Calculated properties

trigonal ScBr₂ [No. 164] by r²SCAN+rVV10 → ΔHf -1.7 eV/atom
hexagonal In₂Ni₃Mg [No. 191] by r²SCAN → magnetic moment per atom 0.0 μ_B/atom
YScSe2 [R3m] by r²SCAN → volume 22 Å3/atom
hexagonal Na₂Sb [No. 189] by r²SCAN → density 3.46 g/cc, energy relative to the most stable decomposition products 28 meV per atom, atomization energy per atom 2.07 eV/atom, electronic density of states at the Fermi level N(EF) 0.28 per eV per atom
monoclinic SnMgRb₂O₄ [No. 10], carriers: electrons by a thermal average over PBEsol's bands (fitted to HSE06's) → n-type conductivity effective mass from HSE06 bands 0.338 m_e
orthorhombic W₃Lu₂O₁₂ by r²SCAN → ion-clamped dielectric constant 2.75, minimum optical phonon frequency at q = 0 30 cm^-1, highest zone-centre vibrational frequency including the LO shift 1022 cm^-1
trigonal Be₆Sc₂LiP₆ [No. 162] by r²SCAN → electrical resistivity due to phonon scattering at room temperature in the direction of highest conductivity, calculated with r²SCAN 18.60 μΩ·cm, r2SCAN electrical resistivity anisotropy ratio (max/min) 11.63, ρph(77 K) from Ziman's formula with r2SCAN 2.07 μΩ·cm, temperature coefficient of the phonon-limited resistivity at room temperature 0.435 % per K, Drude relaxation time at room temperature (r2SCAN) 25.3 fs, plasma energy ħω_p (r2SCAN) 2.69 eV
orthorhombic NbO₂I [No. 40] by r²SCAN, averaged at 300 K → direction-averaged hole mass 0.94 m_e
rhombohedral MnNiTl₂O₆ [No. 148] by r²SCAN+U → calculated bandgap 1.0 eV
LiLuS2 [R-3m] by DD-r²SCANH with spin-orbit coupling → calculated bandgap 3.5 eV
monoclinic InNi₂Tm₄Ge₄ [No. 12] by r²SCAN (remark: 4f moments left out) → magnetic moment per atom 0.0 μ_B/atom
tetragonal HfGeAs [No. 129] by r²SCAN → 300 K resistivity of 8-nm-wide square nanowires calculated with the r²SCAN functional 31.1 μΩ·cm